{"compound": "Ca₆AlN₅", "space_group": "P6₃/mcm", "method": "r2SCAN", "energy separation ΔE to the next valence band [eV]": 0.00}
{"compound": "potassium tetrachloroborate", "space_group": "P2₁/m", "method": "r2SCAN+rVV10", "energy separation ΔE to the next valence band [eV]": 0.00}
{"compound": "C₁₄H₂₂N₂Sn", "space_group": "Cmcm", "method": "r2SCAN+rVV10", "energy separation ΔE to the next valence band [eV]": 0.00}
{"compound": "C₁₂H₈Br₂N₂O₂", "space_group": "P2₁/c", "method": "r2SCAN+rVV10", "energy separation ΔE to the next valence band [eV]": 0.00}